OH-terminated α-cristobalite SiO2(101) with 4.9 OH nm⁻² as single silanols, reaction O-H* + Ti(NEtMe)4 → O-Ti(NEtMe)3* + HNEtMe (first ligand exchange), computational cell spanning 1.63 nm^2 by HSE06-D3(BJ)//r²SCAN+rVV10 (remark: r2SCAN+rVV10 missed its lab check on barriers; a higher saddle may lie on the way; the saddle covers only a later part of the step) → Ea from the initial state of the path 0.22 eV, TS energy relative to isolated reactants -1.22 eV, overall kinetic barrier (largest E_later − E_earlier over all pairs of states, counting desorption) 0.24 eV
β2(2×4) GaAs (001) slab with an otherwise bare surface, reaction In(CH3)2* → InCH3* + CH3* (decomposition of an adsorbed fragment; the group's CH3 moves to a surface As atom that is bonded to its site, and its In atom bonds to a surface As atom that is two bonds from its site) at a threefold atom at the trench's edge and the dimer atom that it bears (Ga-CH3 and As-In(CH3)2), 2.55 nm² simulation cell by r²SCAN+rVV10 (remark: not checked against measurements; the surface rearranged as it relaxed) → ΔE to the best-site product found -0.19 eV
AlAs [F-43m, No. 216], As primary knock-on atom (PKA), one simulation of a primary knock-on atom with 4 bonds to aluminum, 0 K cell of 144 atoms, launched with 13.1 eV roughly 3° off [100] and 52° from head-on toward a bonded neighbor, launch line passing 1.9 Å from the aluminum atom 4.3 Å ahead by r2SCAN (remark: not checked against measurements) → trajectory's peak potential energy above that of the defect-free crystal 11.36 eV
gaseous AuCl(PMe3), name: chloro(trimethylphosphine)gold by CCSD(T)//ωB97X-D3(BJ) (remark: not checked against measurements; the ion is at best metastable) → vertical detachment energy (VDE) of the anion as a loosely bound fragment complex 2.63 eV
Al(hfac)Cl2 adsorbed on Al/Cu-terminated θ-CuAl2(101), hfac: hexafluoroacetylacetonate by r²SCAN+rVV10//rev-vdW-DF2 (remark: the same calculation in rev-vdW-DF2 missed its lab check on binding energies; the surface itself rearranges) → ΔG_ads (harmonic approximation, 200 °C, 10 Pa) -0.30 eV, ΔG_ads (harmonic approximation, 300 °C, 10 Pa) 0.00 eV, ΔG_ads (harmonic approximation, 400 °C, 10 Pa) 0.29 eV
uncovered (111) face of platinum, band of the Pt-O stretch of O bonded to Mo and Pt (mixed with the skeletal bend at Mo bonded to Cl, two O and three Pt; one mode per cell) at the reacting site after the step MoO2Cl2 → MoO2Cl* + Cl*, slab model with a cell area of 1.1 nm² by PBEsol (remark: not checked against measurements; the product may have lower forms) → infrared intensity I⊥ (per cell, field perpendicular to the surface plane) 6.2 km/mol
Si-I, Cl interstitial (Cl_i), q = 0, S = 1/2, approximately C2 symmetry by HSE06 (remark: the cell is far too small for this state; sensitive to the k-mesh) → combined contribution of all chlorine atoms to the net spin magnetisation 0.01 electrons, combined contribution of all silicon atoms to the net spin magnetisation 0.99 electrons
amorphous Ga-Zn oxide (Ga:Zn = 5:1), O atom (bonded to 3 Ga at 1.85 to 1.98 Å), defect-free, quenched sample 4 by HSE06 on r²SCAN geometries (remark: such values missed their lab check; a learned potential made the glass) → ¹⁷O quadrupole coupling constant (C_Q) 6.35 MHz
TiSi2 [Cmcm, No. 63], unsupported (010) film with a thickness of 4.96 nm, made, 36 atomic layers thick, terminated on each side by Si 1.99 Å above the next Ti plane before relaxation, current in the [001] direction at 300 K by PBEsol on rescaled r²SCAN geometries (remark: not checked against measurements) → ballistic conductance per unit width 26.0 G₀/nm, G_ballistic/A 0.409 ×10¹⁵ S/m², ballistic conductance per area normalized to the bulk value 1.07, electrical conductivity normalized to the bulk value for the same constant relaxation time 0.954
Al-doped W(100) (one substitutional dopant, site 3.1 Å below the surface) by rev-vdW-DF2 (remark: this method missed its lab check on pure metals) → formation energy of substitutional Al on the W site (referenced to the elemental solids) 0.03 eV, energy of segregation from the corresponding site 4.6 Å deep to this site (negative if favorable) -0.47 eV
WSi2 [I4/mmm, No. 139], vacancy-mediated migration of Ir, W-site substitutional–vacancy pair, vacancy also on the W site by RPBE on r²SCAN geometries (remark: the same calculation in r2SCAN missed its lab check; may not be converged with the cell's size; an upper bound) → diffusion activation energy at constant vacancy concentration 5.94 eV
formation of Al(CH3)2* and Cl* from Al(CH3)2Cl* on the Al/Ir-terminated IrAl(110) slab with CH3 preadsorbed at a surface density of 7.8 nm⁻², periodic surface cell of 1.02 square nanometres by harmonic transition-state theory on RPBE//rev-vdW-DF2 (remark: the surface itself rearranges; the layer rearranges into a higher form than its reference, and a lower one may exist; may be too fast, as any rise to the separated fragments isn't counted) → log10 of the reactive uptake coefficient at 300 °C, excluding site blocking by the layer -40.2
HfZrO4 [Pc], Y on Zr's site, polar orthorhombic phase, Hf and Zr in alternate (001) planes, charge 0, spin 1/2, about C1 symmetry, nucleus: Hf with 7 O at 2.05 to 2.21 Å, 2.16 Å from the atom with the most spin by HSE06 (remark: a lower, rearranged state exists) → integrated spin magnetization in the atom's Voronoi volume -0.018 electrons, local s-channel spin population (PAW-sphere projection) -0.001 electrons, integrated p spin density inside the atomic PAW sphere -0.001 electrons, atomic d spin population ρd (PAW sphere) -0.018 electrons
hydrolysis of Si-O in Si(OH)3-OH by water with NH3 assisting, in aqueous solution, 3 additional explicit water molecules, 1 M etchant, associative mechanism by DLPNO-CCSD(T)/CBS//B3LYP-D4 plus ωB97M-V/SMD solvation (remark: this method missed its lab check; the change with temperature is unreliable) → log10 k (Eyring, per bond, k in s⁻¹, 80 °C, 1 M etchant) 1.7
bare (0001) face of alpha-phase Al2O3, reaction Al* + 3 HCl(g) + en(g) → Al vacancy holding 3 H + AlCl3(en)(g) (en = ethylenediamine) at a top Al atom (originally bonded to 3 O), in-plane supercell area: 1.37 nm2 by rev-vdW-DF2//r²SCAN+rVV10 (remark: not checked against measurements) → ΔE_rxn per atom removed (overall reaction) -3.09 eV
lone Hf adatom at a square-microfaceted A step on Rh(111) by RPBE (remark: the same calculation in r2SCAN+rVV10 missed its lab check on barriers) → terrace migration energy for hopping, upper terrace 0.293 eV, energy barrier for hops parallel to the step, at its lower edge 0.434 eV, descent saddle-point energy for the hop mechanism, relative to the upper-edge adsorption site 0.906 eV, excess energy of the hop-down transition state over the terrace-hop transition state 0.895 eV, push-out barrier for step descent, from the upper edge 0.320 eV, excess energy of the exchange-descent transition state over the terrace-diffusion transition state 0.309 eV